Calculated properties

Formula & System & Functional & Remark & Result \\
\hline
a Ge dangling bond (backed by two Ge and one O) near the interface of SiO2 on Ge(001) & 0.6 Å into the Ge from interface 1, total charge 0, reaction: Ge• + HCl → Ge-Cl + H & DFT (r2SCAN) & one path at one site in one model; the released atom ends up bonded, not free; an end point may not be fully relaxed; may include a change elsewhere in the stack; not checked against measurements & final-state energy relative to the isolated neutral dangling bond and gas-phase HCl 1.04 eV \\
indium zinc oxide (amorphous, 2 In per 1 Zn) & Zn atom (bonded to 4 O; 3.20 Å from the defect) at interstitial H (charge -1; as a hydroxyl; nearest metals In at 2.6 Å, In at 2.8 Å, In at 2.8 Å, In at 2.8 Å and In at 3.2 Å) & HSE06 on r²SCAN geometries & such values missed their lab check; a learned potential made the glass; it may ionize in a larger cell; metals trap two of the electrons, and in HSE06 such forms are almost never as stable as charge +1; includes a lasting rearrangement of the glass & ⁶⁷Zn C_Q -15.8 MHz \\